Computed values

Within r²SCAN+DMFT at 600 K with no U on the anions, paramagnetic, Ti4LaBa3O12 [R32, No. 155] is found to have an energy of the lowest plasmon by DMFT, for the best-conducting or the mean polarisation of 1.02 eV.